First-principles data

a-InGaZnO4 cooled at a rate of 3 × 10¹² K/s, O atom (bonded to 2 Ga and 1 Zn; 3.04 Å from the defect) at interstitial H (charge +1; as a hydroxyl; nearest metals Ga at 2.3 Å, Ga at 2.4 Å, In at 2.6 Å, Ga at 3.0 Å and Ga at 3.0 Å); r2SCAN (remark: not checked against measurements; a learned potential made the glass; without the cell's charged background, about 0.2 eV higher per unit of positive charge; with the core hole its sign may differ); initial-state ΔBE(O 1s) vs. the O mean in the defect-free film: 0.35 eV; initial-state O 1s core-level binding energy shift relative to the same atom in the defect-free structure: 0.18 eV